Calculated properties

TiPb2S6 (space group No. 164), point defect N_{S} (site 1 of 3), x_N = 16.7% | HSE | calculated HOMO-LUMO energy gap ΔEHL 0.000 eV | net spin magnetic moment per cell 1 Bohr magnetons | largest single-site spin moment (m_max) 0.522 Bohr magnetons
MgHg2SeTe2 (space group No. 156) | MS2 | calculated HOMO-LUMO energy gap ΔEHL 0.000 eV
W3MoS8 (space group P-6m2), neutral Mo vacancy, 48-atom cell | PBE+D3(BJ) (remark: doubtful: the moment doesn't fit the electron count, so bands are partly filled on this k-mesh) | calculated HOMO-LUMO energy gap ΔEHL 0.000 eV
Ge3Si (space group P-6m2), Sb substituting for Si, 25% Sb | GGA-PBEsol | calculated HOMO-LUMO energy gap ΔEHL 0.000 eV
alpha-CuInSe2, point defect Sn_{In}, +1.5% equibiaxial strain parallel to (001), Sn doping level 12.5% | PBE+D3(BJ) | calculated HOMO-LUMO energy gap ΔEHL 0.000 eV
InSb3Se2Te4 (space group No. 1) | r2SCAN+D3(BJ) (remark: doubtful) | calculated HOMO-LUMO energy gap ΔEHL 0.172 eV
MoSeS (space group No. 164), point defect Sb_{Se} (site 1 of 2), x_Sb = 25% | DFT-LDA | calculated HOMO-LUMO energy gap ΔEHL 0.000 eV
Hg6SSe2Te3 (space group P3m1) | WC | calculated HOMO-LUMO energy gap ΔEHL 0.000 eV
Sn4Ge9Si3 (space group No. 156) | PBE+D3(BJ) | calculated HOMO-LUMO energy gap ΔEHL 0.000 eV
NaCuSe (space group P4/nmm), Cd substituting for Cu, 1 in 8 | GGA-PBEsol | calculated HOMO-LUMO energy gap ΔEHL 0.000 eV
Sn4S5Se3 (space group No. 6), point defect Nb_{Sn} (site 1 of 4), x_Nb = 25% | r2SCAN+rVV10 | calculated HOMO-LUMO energy gap ΔEHL 0.000 eV
BiSb5Te6 (space group No. 156), point defect Ge_{Sb} (site 5 of 5), x_Ge = 20% | HSE | calculated HOMO-LUMO energy gap ΔEHL 0.000 eV
Sn2S3Se (space group No. 44), point defect P_{Se}, substitution level 1/4 | DFT-LDA | calculated HOMO-LUMO energy gap ΔEHL 0.000 eV
KAuF4 (space group No. 140), point defect F_{i} (q = 0), 24-atom host supercell | HSE06@PBE | calculated HOMO-LUMO energy gap ΔEHL 2.293 eV | net spin magnetic moment per cell 1 Bohr magnetons | largest single-site spin moment (m_max) 0.370 Bohr magnetons
spinel Ni2GeO4, point defect V_{Ni} (q = 0), 28-atom host supercell | GGA-PBEsol | calculated HOMO-LUMO energy gap ΔEHL 0.000 eV
MnSe (space group No. 12), at a (11-20) biaxial strain of +2% | AM05 | calculated HOMO-LUMO energy gap ΔEHL 0.187 eV
GaAl4Sb5 (space group No. 160), point defect Si_{Sb} (site 3 of 5), substitution level 1/20 | r²SCAN | calculated HOMO-LUMO energy gap ΔEHL 0.000 eV
LiNa2CuSe2 (space group No. 187) | PW91 | calculated HOMO-LUMO energy gap ΔEHL 0.378 eV
InGaAs2 (space group P3m1), Al substituting for Ga, under -1.5% of biaxial strain in the (0001) plane, 1 in 9 | GGA-PBE | calculated HOMO-LUMO energy gap ΔEHL 0.000 eV
4H-Ge | PBE0 | calculated HOMO-LUMO energy gap ΔEHL 0.123 eV
Mg3NiF8 (space group No. 10), point defect O_{F} (site 2 of 4), x_O = 6.25% | HSE | calculated HOMO-LUMO energy gap ΔEHL 2.744 eV | net spin magnetic moment per cell 5 Bohr magnetons | largest single-site spin moment (m_max) 1.794 Bohr magnetons
CoNiF4 (space group No. 65) | GGA-PBE (remark: doubtful) | calculated HOMO-LUMO energy gap ΔEHL 0.554 eV
GeSi2 (space group No. 156), point defect Ga_{Ge} (next to 3 Ge and 1 Si), substitution level 1/12 | AM05 | calculated HOMO-LUMO energy gap ΔEHL 0.000 eV
herzenbergite (SnS), point defect Ga_{Sn}, x_Ga = 12.5% | HSEsol (remark: doubtful: the step to a band edge, which was taken from another method's bands, may not hold here) | calculated HOMO-LUMO energy gap ΔEHL 0.000 eV
GaAl3Sb2As2 (space group No. 38), point defect Sb_{Al} (q = 0) (site 2 of 2), 32-atom host supercell | GGA-PBE | calculated HOMO-LUMO energy gap ΔEHL 0.000 eV
GaAlNP (space group No. 160), point defect Zn_{Al}, substitution level 1/7 | GGA-PBE | calculated HOMO-LUMO energy gap ΔEHL 0.000 eV
NaBiTi2O6 (space group R3), neutral Na-on-Ti antisite (6-fold site), 30-atom cell | PBE0 | calculated HOMO-LUMO energy gap ΔEHL 1.508 eV | net spin magnetic moment per cell 1 Bohr magnetons | largest single-site spin moment (m_max) 0.332 Bohr magnetons
TaNb3P4 (space group No. 5), point defect O_{P} (site 3 of 3), substitution level 1/16 | r²SCAN (remark: doubtful) | calculated HOMO-LUMO energy gap ΔEHL 0.000 eV
InAlBi2 (space group No. 115), point defect Si_{Al}, substitution level 1/8 | GGA-PBEsol | calculated HOMO-LUMO energy gap ΔEHL 0.000 eV
Pb4SSe3 (space group No. 123), point defect As_{S}, substitution level 1/4 | GGA-PBEsol | calculated HOMO-LUMO energy gap ΔEHL 0.000 eV
InGaPSb (space group No. 25) | GGA-PBEsol | calculated HOMO-LUMO energy gap ΔEHL 0.000 eV
Cd2SeTe (space group P3m1) | GGA-PBEsol | calculated HOMO-LUMO energy gap ΔEHL 0.152 eV